DFT results

Formula & Case & Method & Remark & Adiabatic electron affinity [eV] & Anion vertical detachment energy [eV] \\
\hline
gaseous B(SMe)3 & name: tris(methanethiolato)borane & CCSD(T)//ωB97X-D3(BJ) & not checked against measurements; the ion is at best metastable & -0.28 & 0.83 \\